DFT results

| compound | space group | case | theory | remark | result |
|---|---|---|---|---|---|
| 4H-SiC | P63mc | interstitial Ta, net spin 1 μB at charge 0 and 0 μB at charge -1 | DD-r²SCAN | - | trap level Et − Ev (0/-1) 2.95 eV; trap depth Ec − Et (0/-1) 0.56 eV |
| monoclinic HfO₂ | P2₁/c, no. 14 | Re_Hf, spin-polarized, total moment 1 μB at charge state -4 and 0 μB at charge state -5 | DD-r²SCAN | an unsure charge correction | trap level Et − Ev (-4/-5) 5.66 eV; trap depth Ec − Et (-4/-5) 0.92 eV |